Calculated properties

Crystal; Symmetry; Case; Method; Remark; Result
amorphous phase of In-Ga-Zn-O with 2:1:2 cation stoichiometry; -; "O atom (bonded to 1 In and 2 Ga; to 2 In and 2 Ga without the defect; 3.16 Å from the defect) at an O vacancy (charge +2; the missing O was bonded to 1 In, 1 Ga and 1 Zn; nearest metals Ga at 1.9 Å, Zn at 2.0 Å, In at 2.6 Å, Ga at 3.3 Å and Ga at 3.3 Å)"; HSE06 on r²SCAN geometries; "such values missed their lab check; a learned potential made the glass; includes a lasting rearrangement of the glass"; ¹⁷O quadrupole coupling C_Q (eQV_zz/h) 5.43 MHz
first intermediate in the aqueous cleavage of the Si-O bond of Si(OH)3-OH by water (helped by HF); -; "3 further explicit waters, etchant at 1 mol/L, associative path; at this point: adduct"; ωB97M-V/SMD//B3LYP-D4; -; "Si-O Wiberg bond order (bond to the leaving group) 0.72; q_IAO(central Si) 1.89 e; IAO partial charge of the leaving oxygen atom -0.92 e"
bare (110)-oriented tungsten surface; -; ordered monolayer of the carboxylic acid C12H22O2 (R-COOH → RCOO* + ½ H2, R = undec-10-enyl), 3.54 molecules per square nanometre, with 1 in the computational cell; optB88-vdW on rev-vdW-DF2 geometries; "this kind of calculation missed its lab check; such changes were mostly too negative; noisy by about 0.05 eV; a carboxylate has bent over, and binds through its carbon too"; work function shift ΔΦ on coating -0.83 eV
AlH(CH3)2* → Al(CH3)2* + H* on Al/Ni-terminated NiAl(110) with 5.3 preadsorbed CH3 per nm²; -; cell cross-section 0.94 nm^2; RPBE//rev-vdW-DF2; this method puts whole depositions too far uphill; ΔE of reaction with adsorbates at infinite separation -0.08 eV
zinc-blende ZnSe; F-43m; Sn on Zn's site, net spin 0 μB at charge +2 and 1 μB at charge +1; HISS; such values missed their lab check; "E_rel (q = +2, from the q = +1 geometry) 0.58 eV; S_HR in charge state +2, from the geometry of charge state +1 25; effective phonon energy ħΩ in charge state +2, along the +2/+1 configuration coordinate 23 meV; E_rel (q = +1, from the q = +2 geometry) 0.60 eV; S_HR in charge state +1, from the geometry of charge state +2 28; effective phonon energy ħΩ in charge state +1, along the +2/+1 configuration coordinate 21 meV"
cubic niobium carbide NbC; Fm-3m; K dissolved, Δμ_i ≤ 0 and vacancy E_f ≥ 0 as the only bounds on the rich limits, no limits from other compounds; r2SCAN; "this method missed its lab check; may not be converged with the cell's size; this route is in doubt"; "equilibrium E_a for Nb-vacancy-assisted diffusion from the ground-state site, Nb-rich 7.02 eV; C-rich equilibrium activation enthalpy of diffusion via V_Nb, with its most stable site as the zero of energy 6.95 eV"
gas-phase dissociative electron attachment e⁻ + Cu(acac)(C2Me2) → Cu(C2Me2) + acac⁻; -; C2Me2: 2-butyne, acac: acetylacetonato; ωB97M-V//ωB97X-D3(BJ); not checked against measurements; thermochemical threshold E_th(0 K) 1.82 eV
α-cristobalite SiO2(101) with 4.9 single silanols per nm²; -; reaction O-H* + SbCl3 → O-SbCl2* + HCl (first ligand exchange), 1.63 nm² cell; RPBE//r²SCAN+rVV10; r2SCAN+rVV10 missed its lab check on barriers; "E_a, largest rise from a local minimum to a saddle point 0.85 eV; transition-state energy relative to the separated reactants 0.93 eV; back-reaction barrier (largest minimum-to-saddle climb) 0.10 eV; overall barrier height, largest energy difference between any state and a later, higher one, counting desorption 0.93 eV"